DFT results

At the ωB97X-D3(BJ) level, the transition state of the gas-phase ligand exchange NiCp(NO) + Al(CH3)3 → Ni(CH3)(NO) + Al(CH3)2Cp (step 1 of 2 along the singlet reaction coordinate) (remark: spin-contaminated) shows a nickel–carbon distance for the bond that the reaction cleaves of 2.13 Å, a Ni–C Mayer BO (bond cleaved in the reaction) of 1.73, an aluminum–carbon distance for the bond that the reaction cleaves of 1.99 Å, an Al–C Mayer BO (bond cleaved in the reaction) of 0.96, a Ni–C distance (bond formed in the reaction) of 2.74 Å and a Mayer bond index of the Ni-C bond that the reaction creates of 0.12.